Hf₂N₂S (No. 71) / r²SCAN's bands fitted to HSE06's (with spin-orbit coupling) / band-gap energy of the bands employed, from HSE06 with spin-orbit coupling (SOC): 3.20 eV
tantalum selenide (Ta₃Se₂) (No. 139) / Eliashberg theory (on r²SCAN's linear response, with PBEsol's spin-orbit correction) / r2SCAN electronic specific heat coefficient γ, including any spin-orbit correction: 8.16 mJ/(mol K²) / anisotropic Eliashberg T_c (r2SCAN, with any spin-orbit correction): 2.5 K / electron-phonon coupling parameter λ_el-ph: 0.58 / isotropic Eliashberg T_c: 2.0 K / clean-limit λ_L (r2SCAN, SOC-corrected where applicable): 63 nm / clean-limit coherence length (r2SCAN, with any SOC correction): 222 nm
iridium silicide (IrSi₂) (No. 225) / r²SCAN, harmonic / r2SCAN-calculated lowest optical vibrational frequency at Γ (minus sign for imaginary modes): 267 cm^-1 / highest optical phonon frequency at the Gamma point calculated with r2SCAN without LO/TO splitting: 307 cm^-1 / minimum r2SCAN phonon frequency at cell-doubling zone-boundary points (negative if imaginary): 55 cm^-1 / r2SCAN imaginary soft-mode frequency (most negative value, 0 if none): 0 cm^-1 / highest frequency in the r²SCAN phonon dispersion: 373 cm^-1 / r2SCAN phonon frequency averaged over all modes: 236 cm^-1
Fe-Al compound Fe₈Al (No. 139) / r²SCAN, from the optical spectrum / plasma frequency of the Drude term: 5.47 eV
ordered PbZr₀.₂₅Ti₀.₇₅O₃ (No. 107) / HSE06 / ρ: 7.54 g cm⁻³ / energy above the convex hull of competing phases: 23 meV atom⁻¹
praseodymium bismuth nitride (Pr₂BiN) (No. 129) / r2SCAN (remark: 4f moments left out) / net spin moment: 0.0 Bohr magnetons per atom
Ni-Cu-Al compound Ni₄CuAl₃ (No. 123) / r2SCAN / net spin moment: 0.0 Bohr magnetons per atom
ZnGa₂GeN₄ (No. 31), temperature: 300 / r2SCAN / phonon thermal conductivity along the c axis at 300 K from r2SCAN Boltzmann transport calculations: 95.20 W/m-K